{"formula": "an O vacancy with added 2 H near the interface of amorphous SiO2 on amorphous InGaZnO4", "case": "1.3 Å into the amorphous InGaZnO4 from interface 1", "xc": "r2SCAN meta-GGA", "remark": "one site in one model; a lower structure may be missing; not checked against measurements", "binding energy (positive if bound) relative to 2 free H atoms (charge +2 before and after) [eV]": 5.61}
{"formula": "an O vacancy with added 2 H near the interface of amorphous Al2O3 on amorphous InGaZnO4", "case": "1.2 Å into the amorphous Al2O3 from interface 1", "xc": "HSE06 hybrid DFT", "remark": "one site in one model; includes a wider rearrangement of the stack; a lower structure may be missing; the passivant doesn't stay bonded at the defect; an unsure charge correction; not checked against measurements", "binding energy (positive if bound) relative to 2 free H atoms (Fermi level at the VBM of amorphous InGaZnO4) [eV]": 9.90, "binding energy (positive if bound) relative to 2 free H atoms (Fermi level at mid-gap of amorphous InGaZnO4) [eV]": 7.28}